We ran DFT-PBE on In2GaAlSb4 (space group P-42m) and found that its enthalpy of formation is -0.1 eV atom⁻¹.
When B2 AlIr(110) (space group Pm-3m, #221) (8.5 Å thick) is calculated with DFT-PBEsol, the N(E) within ~0.2 eV of E_F is 0.410 states/eV per atom.